Simulation summary

Q: What does r2SCAN give for Mn2SbBi (space group R-3m) (on the lattice of Sc2SbBi)?
A: The elastic constant C12 is 20.27 GPa, the elastic constant C13 is 24.91 GPa, the elastic constant C33 is 53.78 GPa, the elastic constant C44 is 23.31 GPa, the largest spin moment on one atom is 4.421 μB and the Poisson's ratio (Hill average) is 0.267.

Task: estimate the PBEsol result for La2FeTe (space group R-3m, no. 166) (using the La2GaTe cell parameters).
Answer: elastic constant C12 21.16 GPa, elastic constant C13 22.61 GPa, elastic constant C33 60.38 GPa, elastic constant C44 4.51 GPa, largest spin moment on one atom 1.832 μB and Poisson's ratio (Hill average) 0.376

Q: What does rVV10 give for NbMn2Fe (space group P4/mmm)?
A: The elastic constant C12 is 162.0 GPa, the elastic constant C13 is 154.5 GPa, the elastic constant C33 is 333.7 GPa, the elastic constant C44 is 72.06 GPa, the largest spin moment on one atom is 2.094 μB and the magnetocrystalline anisotropy (positive for an easy axis) is -0.105 meV/atom.

Task: estimate the PBEsol result for Ni7Ge (space group P-6m2, no. 187).
Answer: elastic constant C12 174.4 GPa, elastic constant C13 144.2 GPa, elastic constant C33 378.4 GPa, elastic constant C44 62.30 GPa, Poisson's ratio (Hill average) 0.339 and longitudinal speed of sound in a polycrystal 5.899 km/s

Q: What does PBEsol give for Ti3Si (space group Fm-3m)?
A: The elastic constant C12 is 131.4 GPa, the elastic constant C44 is 72.83 GPa, the largest spin moment on one atom is 0.810 μB, the Poisson's ratio (Hill average) is 0.375, the longitudinal speed of sound in a polycrystal is 6.367 km/s and the transverse speed of sound in a polycrystal is 2.850 km/s.

Q: What does PBEsol give for MnRhAgSn (space group F-43m, no. 216)?
A: The elastic constant C12 is 144.9 GPa, the elastic constant C44 is 72.20 GPa, the largest spin moment on one atom is 3.813 μB and the Poisson's ratio (Hill average) is 0.422.

Q: What does LDA give for CrNi2Ga (space group P4/mmm, no. 123)?
A: The elastic constant C12 is 155.6 GPa, the elastic constant C13 is 181.5 GPa, the elastic constant C33 is 253.9 GPa, the elastic constant C44 is 121.5 GPa, the largest spin moment on one atom is 2.353 μB and the magnetocrystalline anisotropy (positive for an easy axis) is -0.063 meV/atom.

Task: estimate the rVV10 result for MnCoSe2 (space group P-4m2, no. 115) (remark: doubtful).
Answer: elastic constant C12 26.26 GPa, elastic constant C13 16.63 GPa, elastic constant C33 36.50 GPa, elastic constant C44 10.95 GPa, largest spin moment on one atom 2.603 μB and Poisson's ratio (Hill average) 0.255

Task: estimate the LDA result for PuIn3 (space group Pm-3m, no. 221) (remark: not the ground state).
Answer: elastic constant C12 51.24 GPa, elastic constant C44 52.67 GPa, largest spin moment on one atom 5.042 μB, Poisson's ratio (Hill average) 0.251, longitudinal speed of sound in a polycrystal 3.546 km/s and transverse speed of sound in a polycrystal 2.046 km/s

Task: estimate the GAM result for TiCoPtZn (space group F-43m, no. 216) (remark: not the ground state).
Answer: elastic constant C12 119.7 GPa, elastic constant C44 113.5 GPa, largest spin moment on one atom 1.298 μB, Poisson's ratio (Hill average) 0.282, longitudinal speed of sound in a polycrystal 4.771 km/s and transverse speed of sound in a polycrystal 2.630 km/s

Task: estimate the PBEsol result for MgTaCo2 (space group Fm-3m) (on the lattice of MgTaRu2).
Answer: elastic constant C12 65.95 GPa, elastic constant C44 64.51 GPa, largest spin moment on one atom 0.655 μB, Poisson's ratio (Hill average) 0.253, longitudinal speed of sound in a polycrystal 4.597 km/s and transverse speed of sound in a polycrystal 2.644 km/s

Task: estimate the r2SCAN result for MgMnRh2 (space group Fm-3m) (on the lattice of MgTaRh2).
Answer: elastic constant C12 84.51 GPa, elastic constant C44 75.68 GPa, largest spin moment on one atom 3.988 μB, Poisson's ratio (Hill average) 0.280, longitudinal speed of sound in a polycrystal 4.843 km/s and transverse speed of sound in a polycrystal 2.676 km/s

Task: estimate the r2SCAN result for CoNi3 (space group I4/mmm, no. 139).
Answer: elastic constant C12 191.1 GPa, elastic constant C13 183.0 GPa, elastic constant C33 300.9 GPa, elastic constant C44 148.1 GPa, largest spin moment on one atom 1.964 μB and orbital moment of the most magnetic element 0.082 μB
In the lab, CoNi3 (Fm-3m) shows an ordered moment of 1.9 μB (for Co, neutron diffraction).

Task: estimate the r2SCAN result for Heusler FeCo2In.
Answer: elastic constant C12 132.7 GPa, elastic constant C44 104.6 GPa, largest spin moment on one atom 3.059 μB, Poisson's ratio (Hill average) 0.302, longitudinal speed of sound in a polycrystal 5.338 km/s and transverse speed of sound in a polycrystal 2.842 km/s

Q: What does PBEsol give for FeNbF6 (space group Fm-3m, no. 225) (spin-polarized, FM)?
A: The elastic constant C12 is 37.20 GPa, the elastic constant C44 is 13.35 GPa, the Poisson's ratio (Hill average) is 0.350, the longitudinal speed of sound in a polycrystal is 5.945 km/s, the transverse speed of sound in a polycrystal is 2.853 km/s and the elastic Debye temperature is 379.5 K.

Q: What does r2SCAN give for MnFe2Al (space group F-43m, no. 216) (remark: not the ground state)?
A: The elastic constant C12 is 135.4 GPa, the elastic constant C44 is 117.7 GPa, the largest spin moment on one atom is 3.358 μB, the Poisson's ratio (Hill average) is 0.313, the longitudinal speed of sound in a polycrystal is 6.128 km/s and the transverse speed of sound in a polycrystal is 3.198 km/s.

Task: estimate the r2SCAN result for TiFe2In (space group P4/mmm) (remark: doubtful).
Answer: elastic constant C12 93.90 GPa, elastic constant C13 66.30 GPa, elastic constant C33 189.8 GPa, elastic constant C44 69.81 GPa, largest spin moment on one atom 2.645 μB and Poisson's ratio (Hill average) 0.261

Task: estimate the PBEsol result for Fe3As (space group Pm-3m, no. 221).
Answer: elastic constant C12 53.89 GPa, elastic constant C44 41.66 GPa, largest spin moment on one atom 2.129 μB, Poisson's ratio (Hill average) 0.352, longitudinal speed of sound in a polycrystal 3.077 km/s and transverse speed of sound in a polycrystal 1.471 km/s

Task: estimate the rev-vdW-DF2 result for 1T-MnTe2 (space group P-3m1, no. 164).
Answer: elastic constant C12 11.14 GPa, elastic constant C13 25.82 GPa, elastic constant C33 40.59 GPa, elastic constant C44 14.69 GPa, largest spin moment on one atom 2.977 μB and magnetocrystalline anisotropy (positive for an easy axis) 0.827 meV/atom
Experiment gives MnTe2 (pyrite, Pa-3) an ordered moment of 5 μB (for Mn).

Q: What does PBEsol give for Hf2VRu (space group P4/mmm, no. 123) (remark: not the ground state)?
A: The elastic constant C12 is 115.2 GPa, the elastic constant C13 is 120.0 GPa, the elastic constant C33 is 257.4 GPa, the elastic constant C44 is 79.08 GPa, the largest spin moment on one atom is 0.370 μB and the Poisson's ratio (Hill average) is 0.305.

Q: What does PBEsol give for Co2NiSn (space group P4/mmm)?
A: The elastic constant C12 is 163.3 GPa, the elastic constant C13 is 156.1 GPa, the elastic constant C33 is 258.6 GPa, the elastic constant C44 is 119.9 GPa, the largest spin moment on one atom is 1.021 μB and the Poisson's ratio (Hill average) is 0.312.

Task: estimate the LDA result for SrCrF6 (space group R-3m).
Answer: elastic constant C12 77.07 GPa, elastic constant C13 52.21 GPa, elastic constant C33 189.4 GPa, elastic constant C44 29.72 GPa, Poisson's ratio (Hill average) 0.322 and longitudinal speed of sound in a polycrystal 5.688 km/s

Task: estimate the PBEsol result for Cr3Ge (space group Fm-3m, no. 225) (remark: doubtful).
Answer: elastic constant C12 135.9 GPa, elastic constant C44 97.33 GPa, largest spin moment on one atom 1.321 μB, Poisson's ratio (Hill average) 0.317, longitudinal speed of sound in a polycrystal 5.628 km/s and transverse speed of sound in a polycrystal 2.914 km/s

Q: What does PBEsol give for ScPt2Ni (space group I4/mmm)?
A: The elastic constant C12 is 168.8 GPa, the elastic constant C13 is 156.9 GPa, the elastic constant C33 is 274.9 GPa, the elastic constant C44 is 95.01 GPa, the largest spin moment on one atom is 0.418 μB and the Poisson's ratio (Hill average) is 0.318.